{"compound": "monoclinic hafnia", "system": "H–Ba defect pair (H_i–Ba_Hf), charge -1, atom: O with 1 H at 0.98 Å, 2 Hf at 2.16 to 2.20 Å, 1 O at 2.56 Å and 1 Ba at 2.61 Å, 1.0 Å from the defect", "method": "PBEsol ΔSCF on r2SCAN geometries", "remark": "such values missed their lab check", "O 1s core-level shift relative to the same site in the perfect crystal [eV]": 1.40, "O 1s core-level shift with respect to the site-averaged pristine bulk value [eV]": 1.16}